DFT results

Bi4AgRh3Ba2 in P-4m2; r2SCAN+rVV10; Im ε_inter at ħω = 3 eV 7.9; Im ε_inter at ħω = 5 eV 7.2
ordered Hf0.5Ti0.5Si in P21/m; r²SCAN; Im ε_inter at ħω = 0.5 eV 69; Im ε_inter at ħω = 0.75 eV 47; Im ε_inter at ħω = 1 eV 40; Im ε_inter at ħω = 1.25 eV 32; Im ε_inter at ħω = 1.5 eV 25; Im ε_inter at ħω = 2 eV 17
Rh9HfSc2 in P4/mmm; r²SCAN; Im ε_inter at ħω = 0.5 eV 29; Im ε_inter at ħω = 0.75 eV 45; Im ε_inter at ħω = 1 eV 70; Im ε_inter at ħω = 1.25 eV 68; Im ε_inter at ħω = 1.5 eV 52; Im ε_inter at ħω = 2 eV 21
Ga3Pt4La2Ge in P-4m2; r²SCAN; Im ε_inter at ħω = 3 eV 7.8; Im ε_inter at ħω = 5 eV 8.1
ordered Ba0.75Ca0.25Au in P4/mmm; r²SCAN; Im ε_inter at ħω = 0.5 eV 38; Im ε_inter at ħω = 0.75 eV 19; Im ε_inter at ħω = 1 eV 8.8; Im ε_inter at ħω = 1.25 eV 6.1; Im ε_inter at ħω = 1.5 eV 6.2; Im ε_inter at ħω = 2 eV 4.8
Zn3SrSb3 in P63/m; r2SCAN+rVV10; Im ε_inter at ħω = 3 eV 15; Im ε_inter at ħω = 5 eV 7.4
Sc4Mg5Pd2 in P2/m; r²SCAN; Im ε_inter at ħω = 3 eV 8.3; Im ε_inter at ħω = 5 eV 6.5
CoMn2Ge in P4/mmm; r²SCAN; Im ε_inter at ħω = 3 eV 14; Im ε_inter at ħω = 5 eV 9.1
Al6IrRh5 in Cmmm; r²SCAN; Im ε_inter at ħω = 0.5 eV 17; Im ε_inter at ħω = 0.75 eV 23; Im ε_inter at ħω = 1 eV 22; Im ε_inter at ħω = 1.25 eV 21; Im ε_inter at ħω = 1.5 eV 18; Im ε_inter at ħω = 2 eV 14
Au5Cu6Pt in Immm; r²SCAN; Im ε_inter at ħω = 3 eV 8.2; Im ε_inter at ħω = 5 eV 5.0
PdY4Se2S in P2/m; r²SCAN; Im ε_inter at ħω = 0.5 eV 43; Im ε_inter at ħω = 0.75 eV 32; Im ε_inter at ħω = 1 eV 21; Im ε_inter at ħω = 1.25 eV 12; Im ε_inter at ħω = 1.5 eV 8.3; Im ε_inter at ħω = 2 eV 7.2
Pd8Zr2Si in Immm; r²SCAN; Im ε_inter at ħω = 0.5 eV 38; Im ε_inter at ħω = 0.75 eV 25; Im ε_inter at ħω = 1 eV 26; Im ε_inter at ħω = 1.25 eV 25; Im ε_inter at ħω = 1.5 eV 23; Im ε_inter at ħω = 2 eV 21